Within r2SCAN+D3(BJ), Zr4SnS10 in C2/m is found to have a hole effective mass (harmonic mean over directions) of 0.863 m_e.

Within DFT-LDA, LaYGeN2O2 in P3m1 is found to have a hole effective mass (harmonic mean over directions) of 1.900 m_e.

Within EV93, C16H11IO in P1 (at 2 GPa) (remark: doubtful) is found to have a hole effective mass (harmonic mean over directions) of 2.064 m_e.

Within EV93, C4H9N7 in P21/m (at 2 GPa) (remark: doubtful) is found to have a hole effective mass (harmonic mean over directions) of 8.939 m_e.

monoclinic HfO2 (strained +4.5% in shear between [010] and [001]) was studied in r2SCAN meta-GGA (remark: doubtful), where its hole effective mass (harmonic mean over directions) equals 2.636 m_e.

Within r2SCAN meta-GGA, LuTaSe4 in P2/c is found to have a hole effective mass (harmonic mean over directions) of 0.339 m_e and a median of the optical transition energies of 3.374 eV.

scheelite-type LuVO4 in I41/a was studied in r2SCAN meta-GGA, where its hole effective mass (harmonic mean over directions) equals 2.110 m_e.

Within DFT (PBEsol), HgZnO2 in R-3m (remark: doubtful) is found to have a hole effective mass (harmonic mean over directions) of 1.237 m_e.

KNbS2 in P-6m2 was studied in DFT (PBEsol), where its hole effective mass (harmonic mean over directions) equals 0.494 m_e, its Hill shear modulus equals 49.24 GPa, its Young's modulus (Voigt–Reuss–Hill average) equals 121.9 GPa, its elastic stiffness constant C11 equals 147.4 GPa and its elastic stiffness constant C12 equals 51.07 GPa.

Within rMGGAC, BaPtTeO6 in P312 (remark: doubtful) is found to have a hole effective mass (harmonic mean over directions) of 5.210 m_e.

Ga2SnSi3O11 in P1 (at the lattice parameters of Al2SnSi3O11) was studied in rev-vdW-DF2 (remark: doubtful), where its hole effective mass (harmonic mean over directions) equals 7.076 m_e.

In4Al3P4As3 in R3m (under an applied pressure of 1.5 GPa) was studied in r2SCAN meta-GGA, where its hole effective mass (harmonic mean over directions) equals 0.287 m_e.

CsLiZrF6 in P312 (+3% (0001) biaxial strain, out-of-plane dimension fixed) was studied in r2SCAN meta-GGA, where its hole effective mass (harmonic mean over directions) equals 3.010 m_e, its ΔE vs. the undeformed cell equals 4.891 meV/atom and its average in-plane stress (tensile positive) equals 1.752 GPa.

Within optB86b-vdW, CdSnCl6 in R-3 (remark: doubtful) is found to have a hole effective mass (harmonic mean over directions) of 2.111 m_e.

NaBrF2 in R-3m was studied in PBEsol+D3, where its hole effective mass (harmonic mean over directions) equals 1.285 m_e.

CO2 in Pbcn (under an applied pressure of 1 GPa) was studied in DFT-LDA (remark: doubtful), where its hole effective mass (harmonic mean over directions) equals 2.956 m_e.

Within DFT (PBEsol), MgLa2ZrO6 in R-3 (+1.5% equibiaxial strain in (0001)) is found to have a hole effective mass (harmonic mean over directions) of 1.102 m_e, a median of the optical transition energies of 7.946 eV, a ΔE vs. the undeformed cell of 5.913 meV/atom and an average in-plane stress (tensile positive) of 5.076 GPa.

Within r2SCAN+D3(BJ), hexagonal HgO (-1.5% equibiaxial strain in (10-10)) (remark: doubtful) is found to have a hole effective mass (harmonic mean over directions) of 1.440 m_e.

Within r2SCAN meta-GGA, ordered Al0.5Ga0.5PTe2Se2 in P1 (uniaxial strain ε = +1% along [100]) (remark: doubtful) is found to have a hole effective mass (harmonic mean over directions) of 0.568 m_e.

SnF4 in C2/c (at 1 GPa) was studied in HISS (remark: doubtful), where its hole effective mass (harmonic mean over directions) equals 3.320 m_e.

Within PBEsol+D3(BJ), KGaSnS4 in I-4 (remark: doubtful) is found to have a hole effective mass (harmonic mean over directions) of 2.688 m_e.

Within optPBE-vdW, NaKMg2BiSb in Aem2 (remark: doubtful) is found to have a hole effective mass (harmonic mean over directions) of 0.197 m_e.

Within rVV10, C2Cl3N in Cmc21 (at 3 GPa) is found to have a hole effective mass (harmonic mean over directions) of 1.662 m_e.

Si2N2O in Cmc21 (strained +2.4% in shear between [100] and [010]) was studied in LAK, where its hole effective mass (harmonic mean over directions) equals 2.373 m_e.

ordered Hg0.2Zn0.8S0.6Se0.4 in Imm2 was studied in DFT (PBEsol), where its hole effective mass (harmonic mean over directions) equals 0.259 m_e.

C11H8BrN3O in P-1 (under an applied pressure of 4 GPa) was studied in r2SCAN+D3(BJ), where its hole effective mass (harmonic mean over directions) equals 1.700 m_e.

Zr3GeO8 in I-42m (under an applied pressure of 4.5 GPa) was studied in TASK, where its hole effective mass (harmonic mean over directions) equals 2.275 m_e.

Within r2SCAN-L, SrIn2O4 in Ama2 (+1.5% (001) biaxial strain, out-of-plane dimension fixed) is found to have a hole effective mass (harmonic mean over directions) of 1.313 m_e.

Within r2SCAN+D3(BJ), CCl4 in I-42m is found to have a hole effective mass (harmonic mean over directions) of 2.197 m_e and a median of the optical transition energies of 11.32 eV.

In3Y4BN8 in P3m1 was studied in HLE17, where its hole effective mass (harmonic mean over directions) equals 0.316 m_e.

Within r2SCAN meta-GGA, Bi6O8S in R-3 is found to have a hole effective mass (harmonic mean over directions) of 1.679 m_e and a median of the optical transition energies of 5.423 eV.

In3PAs2 in I-4m2 was studied in LMBJ, where its hole effective mass (harmonic mean over directions) equals 0.156 m_e.